First-principles data

HSE06 on r2SCAN geometries predicts that an O atom (bonded to 1 In, 1 Ga and 2 Zn; 2.91 Å from the defect) at an O vacancy holding two H (charge 0; as two H on metals; the missing O was bonded to 2 In and 1 Zn; nearest metals In at 2.1 Å, In at 2.5 Å, Zn at 2.5 Å, Zn at 2.6 Å and Zn at 3.7 Å) in reduced-density amorphous InGaZnO4 (ρ = 4.75 g cm⁻³) (remark: such values missed their lab check; a learned potential made the glass) has a ¹⁷O quadrupolar coupling constant C_Q of 3.12 MHz.